At the vdW-DF3-opt1 level, a Pb atom occupying an In lattice site (Pb_In) (site 2 of 2) in orthorhombic CdIn2Se4 (cadmium indium selenide) [Fmm2, orthorhombic] (1 in 8) (remark: doubtful: it includes the strain energy of another functional's geometry) shows a substitution energy of 1.19 eV. According to SCAN, Sb substituting for Se in Pb2SeTe [R3m] (1 in 7) (remark: doubtful: it includes the strain energy of another functional's geometry) has a substitution energy of 1.75 eV. At the HSE06 level, a Zr atom occupying a Nb lattice site (Zr_Nb) in monoclinic PtNb2Te6 (platinum niobium telluride) [C2/m, monoclinic] (1 in 10) (remark: doubtful: it includes the strain energy of another functional's geometry) shows a substitution energy of -1.00 eV. According to HSE06, a Lu atom occupying a Ca lattice site (Lu_Ca) (site 2 of 2) in two-layer pseudowollastonite (CaSiO3) (1 in 6) has a substitution energy of 2.15 eV.